GGA-PBEsol predicts that Nb<sub>3</sub>Co<sub>4</sub>Ge<sub>4</sub> (No. 71) has a density of states within about 0.4 eV of the Fermi energy of 0.696 states/eV per atom. PBEsol+SOC gives PtPd<sub>3</sub>Fe<sub>4</sub> (No. 139) a computed bandgap of 0.00 eV. r2SCAN meta-GGA gives Mn<sub>8</sub>Ga (No. 139) (remark: doubtful: a missing or small moment may come from starting with too little spin, or none) a mass per unit volume of 8.651 g/cm^3, a mean nearest-neighbour distance of 2.355 Å, a lattice parameter along the a axis of 7.441 Å, a unit-cell edge length c of 3.530 Å and a ⟨d<sub>NN</sub>⟩ (Mn site, 12-fold coordination) of 2.478 Å. r2SCAN meta-GGA gives Ti<sub>4</sub>SnC<sub>2</sub>Se (No. 187) (at 10 GPa) a volumetric change of -5.559 %. G0W0+BSE gives MgZnS<sub>2</sub> (No. 156) a n<sub>BSE</sub>(589 nm) of 2.273. MS-B86bl predicts that ScNb<sub>4</sub>Fe<sub>5</sub> (No. 123) has a net magnetization of 0.32 μ_B/atom. GGA-PBEsol predicts that Y<sub>3</sub>Ni<sub>2</sub>MnAl<sub>3</sub> (No. 189) (-0.75% biaxial strain in the (0001) plane) has a strain perpendicular to the (0001) plane of 0.909 %. r2SCAN meta-GGA gives Ti<sub>5</sub>WMn<sub>4</sub> (No. 123) (at 12 GPa) an atomic volume of 12.9 A^3/atom.